Calculated properties

1. InGaZnO4 (space group R3m) doped with 3.1×10²¹ cm⁻³ F on 6.25% of the O sites, crystal with Ga and Zn in separate layers, periodic array of neutral dopants, site beside 1 Ga and 3 Zn, at the undoped r2SCAN lattice, site symmetry 3m, no spin-orbit coupling: HSE06 on r²SCAN geometries (remark: not checked against measurements; another form is close in energy, and other methods may prefer it) scattering potential of the dopant for conduction electrons (product of cell volume and r.m.s. matrix element, wave vector change 1.12 Å⁻¹, 2.69 eV from the band edge) 29 eV Å³
2. a-SiO2 terminated by OH at an areal density of 4.1 nm⁻², band of the C-C stretch of CH bonded to two C and Hf (the higher in wavenumber of 2 such; 2 modes per cell) at the reacting site after the step O-H* + O-Hf(C5H5)(NMe2)2* → (O)2Hf(C5H5)(NMe2)* + HNMe2 (earlier: HfCp(NMe2)3 binds at O-H and loses NMe2 as HNMe2), 1.5 nm² supercell: PBEsol (remark: not checked against measurements; one small patch, and a learned potential made the glass; the product may have lower forms; rough, from few k-points) total in-plane IR intensity per cell (both components added) 0.6 km/mol
3. Al(CH3CH(CH2)CH3)2(Me-amd) adsorbed on Al/Ir-terminated IrAl(110), Me-amd: N,N'-dimethylacetamidinate: rev-vdW-DF2 (remark: this method missed its lab check on binding energies) harmonic ΔG_ads at 200 °C, 10 Pa -0.60 eV, harmonic ΔG_ads at 300 °C, 10 Pa -0.24 eV, harmonic ΔG_ads at 400 °C, 10 Pa 0.12 eV
4. NiSi (Pnma), V_Si: r²SCAN + transition-state theory with r²SCAN vibrations (remark: this method missed its lab check on diffusion in compounds) log10 D_d ∥ a (defect diffusivity in cm²/s, T = 300 °C) -14.4
5. cyclic CCCH2CH2CCCHCH adsorbed on the Ru(0001) surface: rev-vdW-DF2 smallest bond length between C of the adsorbate and Ru of the surface 1.99 Å, maximum C-C bond length within the adsorbate 1.55 Å
6. gaseous FSO3H, name: fluorosulfonic acid: binary-encounter-Bethe (BEB) theory on Hartree-Fock orbitals with an ωB97M-V threshold (remark: not checked against measurements) electron energy at the peak of the ionisation cross section 110 eV
7. the aqueous cleavage of the Si-O bond of Si(OH)F2-OH by HF, 3 further explicit waters, etchant at 1 mol/L, associative path: DLPNO-CCSD(T)/CBS//B3LYP-D4 plus ωB97M-V/SMD solvation (remark: this method missed its lab check) ΔG_RC relative to isolated reactants (T = 25 °C) 21.2 kJ/mol, ΔG at 25 °C from the separated reactants to the first transition state (Si–F bond formation with hydrogen transfer) 39.7 kJ/mol, G(first intermediate, adduct) − G(separated reactants) at 25 °C 16.6 kJ/mol, Gibbs free energy of the second transition state (H transfer) relative to the separated reactants at 25 °C 16.8 kJ/mol, Gibbs free energy of the second intermediate (adduct) relative to the separated reactants at 25 °C 11.3 kJ/mol, G_rel of the product complex (25 °C, reference: infinitely separated reactants) 15.6 kJ/mol
8. an isolated pair of neutral B and O atoms, lowest electronic state found, classical scattering by the repulsive part of the potential, O striking B at rest, by laboratory energy: scalar-relativistic r²SCAN (remark: not checked against measurements) nuclear stopping cross-section ε_n at an incident energy of 248 eV 135 eV Å², nuclear stopping cross-section ε_n at an incident energy of 744 eV 201 eV Å², nuclear stopping cross-section ε_n at an incident energy of 2480 eV 232 eV Å², nuclear stopping cross-section ε_n at an incident energy of 7440 eV 225 eV Å²